Computed values

Ti₂Ge (001) (P4/nmm, No. 129), film thickness 14.2 Å by r²SCAN+SOC (remark: doubtful: it includes the strain energy of another functional's geometry) -> surface energy 1.57 J/m^2
RbK₄CuSb₂ (112̄0) (R3̄m, No. 166), film thickness 11.8 Å by DFT-LDA -> calculated direct band gap 0.357 eV
InCdTiCl₆ (P312, No. 149) by r²SCAN+rVV10 -> max. atomic spin moment m_s 0.875 μB
V₂CS₂ (P3̄m1, No. 164), sheet, 1 ML by rMS-RPBEl -> E_vac − E_F 5.32 eV
Zr₅Ga₂Sb (Fmmm, No. 69), neutral Ga antisite on the Sb site (Ga_Sb), 32-atom simulation cell by DFT (PBEsol) -> D(E) averaged from about 0.4 eV below to about 0.4 eV above E_F 1.143 states/eV per atom
InGaPAs (010) (Pmm2, No. 25), film thickness 6.1 Å by DFT (r2SCAN) -> ionisation energy 5.09 eV
Cs₄RhO₄ (010) (C2/m, No. 12), film thickness 9.9 Å by DFT (PBEsol) -> max. atomic spin moment m_s 1.332 μB
Cd3SSe2 (P63mc), (10-10) surface, 11.0 Å film by hybrid DFT (HSE06) -> ionisation energy 6.24 eV
CaPtPdGa₂ (100) (P4/nmm, No. 129), film thickness 4.1 Å by hybrid DFT (HSE06) -> E_vac − E_F 3.72 eV
HfPdSi₂ (Pmc2₁, No. 26) by PET-OMAD-S (machine-learned potential) -> G_Hill 54.67 GPa, Young's modulus E in the Hill approximation 145.3 GPa, Voigt-Reuss-Hill Poisson ratio ν_VRH 0.329, longitudinal sound velocity v_l (polycrystalline) 4.903 km/s, speed of sound (shear waves, polycrystal) 2.477 km/s, Debye temperature (elastic) 328.8 K
2H-copper(I) aluminate (101̄0) (P6₃/mmc, No. 194), film thickness 7.4 Å by DFT (PBEsol) -> electron affinity (EA) 3.42 eV
Mg3Sn5O8 (Pm), neutral O vacancy (site 4 of 8), 32-atom cell by DD-r²SCANH -> calculated largest E_g near the Fermi energy 1.414 eV, calculated ε(lowest unoccupied) − ε(highest occupied) 1.414 eV